O vacancy with added 2 H near the interface of amorphous HfO2 on monolayer WSe2, z = 2.0 Å into amorphous HfO2, with z = 0 at interface 1 by r²SCAN+rVV10 (remark: one site in one model; the same calculation in HSE06 missed its lab check) -> ε(+2/0) − E_VBM (monolayer WSe2) 0.86 eV